Simulation summary

Within DFT (r2SCAN), orthorhombic Gd2Hf3 in Cmcm is found to have a magnetic moment per atom of 3.01 μB per atom.

CaMg2Pt in Pnma was studied in DFT (r2SCAN), where its magnetic moment per atom equals 0.00 μB per atom.

orthorhombic Ba3Pt7Au8 in Cmmm was studied in DFT (r2SCAN), where its atomic volume equals 20.7 Å³ per atom.

triclinic Zn2Ga2S5 in P1 was studied in HSEsol, where its ΔEf equals -0.87 eV per atom.

The (0001) face of trigonal Ti4Sn2C3 in P-3m1 was studied in DFT (r2SCAN), where its surface energy per unit area equals 0.41 J m⁻².

Within DFT (r2SCAN), monoclinic TiSi5O12 in C2 is found to have an energy of the self-trapped hole level above the valence band maximum of 1.89 eV and a stabilisation energy of the self-trapped hole relative to the delocalised hole of 0.70 eV.

Within DFT (r2SCAN), orthorhombic Sr2Sc2O5 in Ima2 is found to have a magnetic moment per atom of 0.00 μB per atom.

tetragonal CuPdTe in P4/nmm was studied in DFT-PBEsol, where its magnetic moment per atom equals 0.00 μB per atom.